Compound	Space group	System	Method	Formation energy [eV per atom]	measured
zinc hexafluorostannate	R-3, No. 148	-	r2SCAN+rVV10	-2.7	-
Ca2Pd2Pb	Immm, No. 71	spin polarisation off	r2SCAN	-0.7	-
silver nitrate	R-3c, No. 167	-	HSE06	-0.3	AgNO3 (Pbca): formation enthalpy = -124.39 kJ/mol (298.15 K)
pyrochlore bismuth stannate	Fd-3m, No. 227	-	HSE06+D3	-1.5	-
Zr5Bi	C2/m	-	r2SCAN	-0.1	-
Mg16Hf7MoO32	C2/m, No. 12	-	r2SCAN	-3.1	-
NdIrIn2	Cmcm, No. 63	-	r2SCAN	-0.7	-
gudmundite (FeSbS)	-	-	r2SCAN	-0.3	-
Sm3Ga5O12 garnet	-	-	r2SCAN	-2.8	-
ZnSnAsP	Cc, No. 9	-	r2SCAN+rVV10	-0.3	-
ordered Hf0.5Zr0.5RuH3	Amm2, No. 38	-	r2SCAN	-0.4	-
MoZn7	Fm-3m, No. 225	-	revTPSS	0.0	-
strontium pyrotantalate	Cmcm, No. 63	-	r2SCAN	-3.3	-
Ba3Zn4	Cmcm, No. 63	-	r2SCAN+rVV10	-0.2	-
KAgTe	P4/nmm, No. 129	-	r2SCAN	-0.7	-
LaNi5Ge3	Cmcm, No. 63	-	r2SCAN	-0.5	-